{"compound": "Sr2ZnGa4Al3", "space_group": "P-4m2", "system": "neutral Al-on-Ga antisite (site 1 of 3), 30-atom cell", "method": "PBEsol", "DOS near E_F (about ±0.4 eV) [states/eV per atom]": 0.252}